DFT results

LDA run on SrCuF4 (I4/mcm) finished: maximum atom-resolved spin moment = 0.001 μ_B